DFT results

Crystal; Symmetry; System; Functional; Remark; Result; experiment
hexagonal calcium sulphate; P6₄22; V(S)⁰, 54 atoms per supercell, pure elements as reference; HSE; -; energy of formation 9.6 eV; -
tetragonal Al₄AuPt; P4/mmm; V(Al)⁰, 24 atoms per supercell, pure elements as reference; GGA-PBEsol; -; energy of formation 2.0 eV; -
orthorhombic MnNi₅(010) surface; Cmmm; 5.2 Å thick; r²SCAN; -; computed bandgap 0.0 eV; -
scheelite-type strontium chromate(VI); -; (001) slab, 9.2 Å thick; MACE-MPA-0 (machine-learned potential); -; surface energy γ 0.4 J/m2; -
rhombohedral MoO₁₁Ta₂W; R3m; -; r2SCAN+rVV10; -; CBM effective mass 0.73 m₀; -
AgAlS2; P3m1; -; HSE; -; "computed width of the largest electronic gap close to E_F 2.842 eV; computed gap between the highest occupied and lowest unoccupied levels 2.842 eV"; AgAlS2 (chalcopyrite, I-42d): band gap = 3.13 eV
tetragonal InPtRhSc(100) surface; I4̄m2; 10.7 Å thick; GGA-PBEsol; -; D(E) averaged from about 0.2 eV below to about 0.2 eV above E_F 0.434 states/eV per atom; -
tetragonal MgO₂Zn(100) surface; P4/nmm; 9.0 Å thick; PBEsol+U; -; EA 3.7 eV; -
Cs2PbCl2Br2; I4/mmm; (001) surface, 8.9 Å film; r²SCAN; -; E_vac − E_VBM 5.2 eV; -
alpha-Sr2VO4; I4/mmm; Mo substituting for V, 1 in 5; GGA-PBEsol; -; "D(E) averaged from about 0.4 eV below to about 0.4 eV above E_F 0.298 states/eV per atom; spin polarization around the Fermi energy 59.23 %; net μ_spin per cell 4.774 μB; highest spin moment of any atom 0.762 μB"; -
monoclinic BiGeTe₃; P2₁/m; -; r2SCAN+rVV10; -; computed bandgap 0.0 eV; -
ScAu2Al; Fm-3m; (110) surface, 11.5 Å film; GGA-PBEsol; -; surface energy γ 1.3 J/m2; -
orthorhombic Al₃Ga₂P₃Sb₂(010) surface; Imm2; 10.1 Å thick; r²SCAN; -; computed bandgap 0.6 eV; -
tetragonal hafnium zirconate; I4₁/amd; V(Zr)⁰, 24 atoms per supercell, pure elements as reference; optPBE-vdW; doubtful: it includes the strain energy of another functional's geometry; energy of formation 15.9 eV; -
hexagonal B₆V₂W(101̄0) surface; P6/mmm; 9.0 Å thick; r²SCAN; -; surface energy γ 2.6 J/m2; -
trigonal Au₃Ca₂In₂Pd; P3m1; V(Au)⁰ (next to 1 Au, 4 Ca, 3 In and 3 Pd), 32 atoms per supercell, pure elements as reference; SevenNet-0 (machine-learned potential); -; energy of formation 1.0 eV; -
rhombohedral CsRhSe₂; R3m; -; MACE-MPA-0 (machine-learned potential); -; "VRH shear modulus G 24.19 GPa; Hill-averaged Young's modulus 62.81 GPa; second-order elastic constant C11 89.06 GPa; second-order elastic constant C12 36.08 GPa; second-order elastic constant C13 30.65 GPa; second-order elastic constant C33 94.01 GPa"; -
monoclinic HfN₇Zr₆; C2/m; V(N)⁰ (site 4 of 4), calculated in a cell of 28 atoms; HSE; -; D(E) averaged from about 0.4 eV below to about 0.4 eV above E_F 0.283 states/eV per atom; -
monoclinic AsGa₄N₃; Cm; Mg(Ga) (next to 3 N), 1/16 substitution; r²SCAN; -; substitution energy E_sub -0.7 eV; -
MgHfCu4; F-43m; Pt substituting for Cu, 1 in 16; r²SCAN; -; "lattice constant a 7.004 Å; average bond length at the dopant site (6 nearest neighbors) 2.557 Å; volumetric strain based on volume per atom 1.321 %"; -
MgSc2Ge2; P4/mbm; -; r2SCAN+D3(BJ)-ATM; -; average volume per atom 19 Å3/atom; -
Sn2Pt2S5Se3; P3m1; -; r2SCANh; -; "computed width of the largest electronic gap close to E_F 1.085 eV; computed gap between the highest occupied and lowest unoccupied levels 1.085 eV"; -
orthorhombic MoS₈Ta₂Zr; Pmm2; V(Ta)⁰ (site 2 of 2), calculated in a cell of 24 atoms; GGA-PBEsol; doubtful: the cell, or its vacuum, may be too small for this result; "D(E) averaged from about 0.4 eV below to about 0.4 eV above E_F 0.497 states/eV per atom; net μ_spin per cell 0.000 μB; highest spin moment of any atom 0.000 μB"; -
orthorhombic CdMg₆O₈Zn; Cmmm; Ca(Mg) (site 2 of 2), 1/12 substitution; HSE; -; substitution energy E_sub 0.4 eV; -
cubic tricopper germanide(311) surface; Pm3̄m; 11.0 Å thick; HISS; -; computed bandgap 0.0 eV; -
tetragonal Cd₆MgSe₈Zn; I4̄m2; Hᵢ⁰, 32 atoms per supercell, pure elements as reference; HSE; doubtful: it includes the strain energy of another functional's geometry; energy of formation 2.2 eV; -
monoclinic Br₆ReTl₂; C2/m; -; r2SCAN+rVV10; not the ground state; average interlayer spacing 6.059 Å; -
orthorhombic AlAs₂Ga(100) surface; Imm2; 5.6 Å thick; DFT-LDA; -; work function φ 5.0 eV; -
tetragonal cobalt distannide; I4/mcm; Zr(Co), 1/8 substitution; r²SCAN; -; "lattice constant a 6.447 Å; unit cell dimension c 5.472 Å; average bond length at the dopant site (10 nearest neighbors) 2.875 Å; volumetric strain based on volume per atom 5.215 %"; -
rhombohedral InPSZn(112̄0) surface; R3m; 8.0 Å thick; HISS; -; computed bandgap 3.0 eV; -
monoclinic HfMoSe₈Sn₂; C2/m; atomically thin sheet, N = 2 layers; GGA-PBEsol; "not the ground state; doubtful"; work function φ 5.8 eV; -
orthorhombic HgSe₄Zn₃; Pmn2₁; P(Se) (site 1 of 3), 1/16 substitution; HSE; -; "computed width of the largest electronic gap close to E_F 1.573 eV; computed gap between the highest occupied and lowest unoccupied levels 0.000 eV"; -